Simulation summary

ordered CaS0.5Se0.5 (P-6m2) was studied in hybrid DFT (HSE06), where its calculated E_gap equals 3.64 eV.
Within DFT-PBEsol, VN (vanadium nitride) (Fm-3m) is found to have a volumetric mass density of 6.383 g cm⁻³, a mean distance to the closest neighbouring atom of 2.037 Å, a unit cell dimension a of 4.073 Å and an avg. NN distance at the V site (6 neighbors) of 2.037 Å. In the lab, it shows a density of 6.102 g/cm³ (B1 rock-salt, calculated from X-ray lattice constant) and a = 4.137 Å (fcc).